With r2SCAN+rVV10, we obtain for ordered PbTe₀.₅Se₀.₅ (space group Pmmm, #47) a volume of 32 Å³/atom.
Calculations on a neutral Cu-on-Pd antisite defect (Cu(Pd)) (site 6 of 7) in Pd₁₄CuBi (space group Amm2, #38) (32-atom supercell, referenced to the pure elements) with hybrid DFT (HSE06) (remark: doubtful: it includes the strain energy of another functional's geometry) yield a formation energy of 0.0 eV.
Calculations on a substitutional Ti impurity at the Sc site (Ti(Sc)) (next to 8 Ag) in Sc₅RhAg₄ (space group P4/mmm, #123) (1 in every 20 substituted) with DFT-PBEsol yield a density of states within about 0.4 eV of the Fermi level of 0.911 states/eV per atom, a spin polarisation near the Fermi level of 3.31 %, a net spin moment of the cell of 1.409 μB and a largest spin moment on one atom of 0.875 μB.
Calculations on a substitutional Al impurity at the Ga site (Al(Ga)) in MnIrPtGa (space group I4̄m2, #119) (1 in every 8 substituted) with N12 yield a density of states within about 0.4 eV of the Fermi level of 0.368 states/eV per atom, a net spin moment of the cell of 0.060 μB and a largest spin moment on one atom of 3.446 μB.
Calculations on a (010)-oriented TiNbNi surface (space group Ima2, #46) (9.1 Å slab) with DFT-PBEsol yield a surface energy of 2.5 J/m2.
Calculations on a substitutional Pb impurity at the Sn site (Pb(Sn)) (site 3 of 4) in La₃Ru₂Sn₇ (space group P2/m, #10) (1 in every 14 substituted) with hybrid DFT (HSE06) yield a density of states within about 0.4 eV of the Fermi level of 0.488 states/eV per atom.
With DFT (r2SCAN), we obtain for a (100)-oriented Zr₂Ag₃ surface (space group P4/nmm, #129) (3.5 Å slab) a surface energy of 1.7 J/m2.
With DFT-PBEsol, we obtain for the (100) surface of MoCr3Rh4 (space group I4/mmm) (9.3 Å film) (remark: not the ground state; doubtful) a density of states within about 0.2 eV of the Fermi level of 1.186 states/eV per atom, a spin polarisation near the Fermi level of 10.24 % and a largest spin moment on one atom of 2.991 μB.
With hybrid DFT (HSE06), we obtain for a substitutional Al impurity at the Sn site (Al(Sn)) (site 1 of 2) in MgPbSn₂Te₄ (space group P2/m, #10) (1 in every 8 substituted) a calculated gap between filled and empty levels of 0.000 eV.
Calculations on Sr2PdTeO6 (space group C2/m) with DFT-PBEsol yield a mean electronic relative permittivity of 5.064 and a long-wavelength refractive index (mean over directions) of 2.250.
With HISS, we obtain for Li₄NpO₅ (space group I4/m, #87) a magnetic moment of 0.1 μB/atom.
Calculations on a substitutional Bi impurity at the Sn site (Bi(Sn)) in MgTl₂SnS₄ (space group I4̄2m, #121) (1 in every 4 substituted) with hybrid DFT (HSE06) yield a substitution energy of 1.8 eV.